Compound	Case	Method	Remark	Hubbard U of the defect level, U_eff, with q = -1 as the middle charge state [eV]	Hubbard U of the defect level, U_eff, with q = -2 as the middle charge state [eV]
a Ga vacancy near the interface of Al2O3 on Ga-terminated GaAs(001)	0.1 Å into the GaAs from interface 1, the upper cation-terminated (001) face of GaAs against Al2O3, at a site bonded to 2 As + 3 O	r2SCAN	one site in one model; includes a wider rearrangement of the stack; not converged with the cell's size; the same calculation in HSE06 missed its lab check	0.83	-0.21